Computed values

- S-covered Mo(211) at a coverage of 6.2 S atoms/nm², starting from the clean surface, A = 0.97 nm² per surface cell: r²SCAN+rVV10 (remark: from a provisional projection; r2SCAN+rVV10's magnetism here may be an artefact) S-Mo ICOHP (avg.), added S attached to 4 Mo -2.66 eV, average S–Mo ICOBI of added S atoms coordinated to 4 Mo 0.42